First-principles data

A Schottky pair in rock-salt MgS was studied in r²SCAN (remark: not checked against measurements), where its formation energy at infinite separation (fully ionized defects) equals 3.97 eV.

A Schottky pair in rock-salt KH was studied in RPA+ on r2SCAN's orbitals, where its formation energy at infinite separation (fully ionized defects) equals 1.97 eV.

A Schottky pair in rock-salt BaO was studied in HSE06 (remark: not checked against measurements), where its formation energy at infinite separation (fully ionized defects) equals 2.81 eV.

Within r²SCAN, the neutral F vacancy (VF) in rock-salt NaF (neutral charge state, unpaired electrons: 1) (remark: not checked against measurements) is found to have an E_form vs. ½ F₂(g) of 6.92 eV.